Calculated properties

According to DFT-HSE06, the N_{As}-V_{Ga} associate in zincblende GaAs (charge -2, spin 1/2, about C1 symmetry, nucleus: As with 3 Ga at 2.44 to 2.47 Å, with the most spin) has a ⁷⁵As nuclear quadrupole coupling constant of 61.4 MHz, a ηQ of 0.21, an integrated spin magnetization in the atom's Voronoi volume of 0.324 electrons, an integrated s spin density inside the atomic PAW sphere of 0.022 electrons and a p-projected spin magnetization within the atom's PAW sphere of 0.162 electrons.
According to r2SCAN on HSE06 geometries, the As_{Si}-Ge_{Si} associate in alpha-quartz SiO2 (charge 0, spin 1/2, about C1 symmetry, nucleus: As with 4 O at 1.73 to 1.86 Å, part of the defect and with the most spin) (remark: this charge is never the stable one) has a ⁷⁵As nuclear quadrupole coupling constant of -95.7 MHz and an integrated spin magnetization in the atom's Voronoi volume of 0.356 electrons.
According to DFT-HSE06, the As_{Si}-C_{i} associate in diamond cubic Si (space group Fd-3m) (charge 0, spin 1/2, about Cs symmetry, nucleus: As with 1 C at 1.90 Å and 2 Si at 2.34 Å, part of the defect, 1.9 Å from the atom with the most spin) (remark: sensitive to the k-mesh) has a ⁷⁵As nuclear quadrupole coupling constant of -102 MHz, a ηQ of 0.64, an integrated spin magnetization in the atom's Voronoi volume of -0.006 electrons, an integrated s spin density inside the atomic PAW sphere of -0.002 electrons, a p-projected spin magnetization within the atom's PAW sphere of -0.016 electrons and an integrated d spin density inside the atomic PAW sphere of 0.009 electrons.
At the r2SCAN on HSE06 geometries level, As on Si's site next to interstitial O in 4H-SiC (space group P63mc) (4H polytype, charge 0, spin 1/2, on the quasi-cubic site of Si, about C1 symmetry, nucleus: As with 4 C at 1.89 to 1.92 Å, part of the defect, 3.66 Å from the atom with the most spin) (remark: this charge is never the stable one; probably depends on the cell's size) shows a ⁷⁵As nuclear quadrupole coupling constant of -28.0 MHz and an integrated spin magnetization in the atom's Voronoi volume of 0.008 electrons.
According to PBEsol on HSE06 geometries, As_{N} in 2H-AlN (charge +3, spin 1/2, about C1 symmetry, nucleus: As with 1 N at 1.97 Å and 4 Al at 2.28 to 2.53 Å, part of the defect and with the most spin) has a ⁷⁵As nuclear quadrupole coupling constant of -343 MHz and an integrated spin magnetization in the atom's Voronoi volume of 0.440 electrons.